We ran PBEsol on HSE06 geometries on H_i–Ag_Zn in wurtzite zinc monoxide (charge +1, spin 1/2, about Cs symmetry, nucleus: Zn with 4 O at 1.96 to 2.01 Å, 3.76 Å from the atom with the most spin) (remark: sensitive to the k-mesh) and found that its ⁶⁷Zn electric quadrupole coupling e²qQ/h is 6.19 MHz and its atomic spin population (Voronoi partitioning) is 0.013 electrons.